DFT results

1. cubic gallium monoarsenide, Irᵢ center, charge +2, spin 1/2, about Cs symmetry, nucleus: As with 4 Ga at 2.45 to 2.46 Å, 6.19 Å from the atom with the most spin, mean of 2 alike: PBEsol on HSE06 geometries (remark: the isotropic part lacks core polarization; in a test radical the isotropic part was over 25% off the all-electron value) isotropic ⁷⁵As hyperfine coupling a 42.0 MHz, axial ⁷⁵As hyperfine coupling b (A∥ = a + 2b) 6.64 MHz